Compound  Case  Method  Remark  ¹⁷O quadrupolar coupling constant C_Q [MHz]  Electric field gradient asymmetry parameter
a-InGaZnO$_{4}$ (low density, 5.53 g/cc)  O atom (of a hydroxyl; neighbours Ga at 1.89 Å (which has 4 O), In at 2.16 Å (6 O); H at 1.010 Å; 1.01 Å from the defect) at interstitial H (charge -1; as a hydroxyl; nearest metals Ga at 2.3 Å, Zn at 2.6 Å, In at 2.8 Å, In at 2.8 Å and Zn at 2.9 Å)  r2SCAN  such values missed their lab check; a learned potential made the glass; it may ionize in a larger cell; metals trap two of the electrons, and in HSE06 such forms are almost never as stable as charge +1; includes a lasting rearrangement of the glass  6.06  0.40